DFT results

Formula  Symmetry  System  Functional  Result
CrB-type NiZr(110) surface  -  d<sub>slab</sub> = 12.5 Å  PBE  E<sub>surf</sub> 1.92 J/m^2
orthorhombic ordered W<sub>0.5</sub>Mo<sub>0.5</sub>Se<sub>1.5</sub>Te<sub>0.5</sub>  #31  -  HSEsol  theoretical energy gap 1.12 eV
monoclinic ordered InTe<sub>0.25</sub>S<sub>0.25</sub>Se<sub>0.5</sub>  #8  sheet, thickness of 2 layers  PBE+D3(BJ)  mean nearest-neighbor separation 2.644 angstrom; z<sub>max</sub> − z<sub>min</sub> of the atomic positions 14.02 angstrom; average layer-to-layer distance 8.408 angstrom
As<sub>2</sub>Te<sub>3</sub>  -  sheet  LDA  E<sub>vac</sub> − E<sub>CBM</sub> 3.71 eV
monoclinic ordered W<sub>0.5</sub>Mo<sub>0.5</sub>S<sub>2</sub>  #12  sheet, 1-layer-thick film  PET-OMAD-S+D3(BJ) (machine-learned potential)  ΔH<sub>f</sub> -0.90 eV per atom
trigonal ordered Cd<sub>0.5</sub>Zn<sub>0.5</sub>Se(11-20) surface  #156  d<sub>slab</sub> = 6.1 Å  HSE06@PBE  E<sub>vac</sub> − E<sub>CBM</sub> 3.50 eV
monoclinic AlBN<sub>2</sub>(010) surface  #8  d<sub>slab</sub> = 6.7 Å  HSE06@PBE  E<sub>vac</sub> − E<sub>CBM</sub> 2.69 eV
GeSb<sub>2</sub>Te<sub>4</sub>  -  sheet  BLYP  theoretical largest E<sub>g</sub> near the Fermi energy 0.400 eV; theoretical energy gap between occupied and unoccupied states 0.400 eV